Calculated properties

amorphous InGaZnO4 of low density (5.24 g/cm³), Zn atom (bonded to 4 O at 1.90 to 2.07 Å), defect-free, quenched sample 4 by LAK on r2SCAN geometries (remark: such values missed their lab check; a learned potential made the glass) → ⁶⁷Zn NQCC (C_Q) 16.2 MHz